First-principles data

[scalar-relativistic MP2] an isolated pair of neutral Ar and Zn atoms, lowest electronic state found, relative to the separate atoms (remark: not checked against measurements): potential energy of interaction with the atoms 1.8 Å apart = 4.197 eV, potential energy of interaction with the atoms 2 Å apart = 2.343 eV, potential energy of interaction with the atoms 2.2 Å apart = 1.352 eV, potential energy of interaction with the atoms 2.4 Å apart = 0.779 eV, potential energy of interaction with the atoms 2.6 Å apart = 0.438 eV, potential energy of interaction with the atoms 2.8 Å apart = 0.233 eV